First-principles data

crystal  space group  system  theory  bulk modulus [GPa]
Ta3Mn2Ag  P4/mmm  -  r²SCAN  204
CoNi<sub>5</sub>  #65  -  SevenNet-l3i5 (machine-learned potential)  230
Ge₈H₁₉AlCl₂N₂  P2₁, #4  -  rVV10  8
MgAgP  P4/nmm  -  PET-OMat-S (machine-learned potential)  78
Sc<sub>2</sub>InAlN<sub>4</sub>  #8  -  GGA-PBEsol  208
ZrSn<sub>2</sub>O<sub>6</sub>  #162  -  rigid-ion Morse (force field)  223
NiAg  #51  -  GGA-PBEsol  159
ZrNi<sub>3</sub>Si<sub>2</sub>  #12  -  PET-OMat-S (machine-learned potential)  172
GaS<sub>2</sub>  #2  -  rev-vdW-DF2  23
Sr<sub>2</sub>AuO<sub>2</sub>I  #166  -  GGA-PBEsol  49
Ti<sub>2</sub>N<sub>2</sub>Se  #194  fixed Hf<sub>2</sub>N<sub>2</sub>Se cell  GGA-PBEsol  64
Ti<sub>5</sub>C<sub>2</sub>N<sub>3</sub>  #71  -  SevenNet-0 (machine-learned potential)  283